single Zn adatom at a close-packed step of fcc Co(100) by RPBE => d$_{NN}$(Co) at the step foot 2.54 Å, Bader net atomic charge at the bottom of the step 0.11 e, magnitude of the Hirshfeld-partitioned spin moment at the step foot 0.08 Bohr magnetons